Formula; Case; Functional; Remark; (2+/+) defect level above the top of the valence band [eV]
melt-quenched amorphous In2O3; Ag_i, averaged over sites; r²SCAN; "the same calculation in HSE06 failed its lab check; a learned potential made the glass"; 0.23